Computed values

| Formula | Symmetry | Case | Functional | Remark | Result |
|---|---|---|---|---|---|
| (0001) face of alpha-quartz SiO$_{2}$ bearing 9.7 geminal silanols per square nanometer | - | etch step (*O)2SiF2 + H2S(g) → (*O)SiF2(SH) + *OH (H2S breaking the Si-O back bond), A$_{cell}$ = 1.44 nm² | r2SCAN+rVV10 | - | Si-S distance at the transition state (a bond that the reaction forms) 2.27 Å; O-H distance at the transition state (a bond that the reaction forms) 1.36 Å; S-H distance at the transition state (a bond that the reaction breaks) 1.54 Å; Si-O distance at the transition state (a bond that the reaction breaks) 1.85 Å; lower bound on the transition state's imaginary frequency 985 cm-1 |
| w-GaN:B with B at 2.08% of cation sites | - | cell and ions relaxed to zero stress, one Ga$_{47}$BN$_{48}$ SQS cell, single ferroelectric domain | r2SCAN+rVV10 | this method missed its lab check | piezoelectric constant d33 2.5 pm/V; piezoelectric constant d31 -1.3 pm/V; piezoelectric constant d15 -3.0 pm/V; piezoelectric constant d33,f of a clamped film (along c) 1.87 pm/V |
| initially bare Si0.5Ge0.5(100), with buckled dimers (p(2×2)), after adsorbing 9.8 Br per nm² | - | 1.23 nm² slab cell | r2SCAN+rVV10 | a rebuilt layer, which a real surface needn't reach; one random arrangement of the alloy | mean Bader charge (added Br bonded to 1 Si) -0.68 e; mean Br-Si bond length (added Br bonded to 1 Si) 2.220 Å |
| hexagonal CW | P$\bar{6}$m2 | freestanding 0.65-nm-diameter nanowire oriented along the [10$\bar{1}$0] direction, longitudinal transport at 300 K, one 16-atom W$_{8}$C$_{8}$ unit per period | DFT (r2SCAN) | not checked against measurements; magnetic here, unlike the bulk, perhaps spuriously; functionals differ widely on its moments | ballistic conductance (Fermi level shifted by -0.2 eV) 1.13 G₀; ballistic conductance (Fermi level shifted by -0.1 eV) 0.0468 G₀; ballistic conductance (Fermi level shifted by +0.1 eV) 0.0591 G₀; ballistic conductance (Fermi level shifted by +0.2 eV) 1.11 G₀ |